Calculations on the (11-20) surface of BaTiF6 (R-3m) (14.8 Å film) with PBEsol yield an electron affinity of 4.55 eV.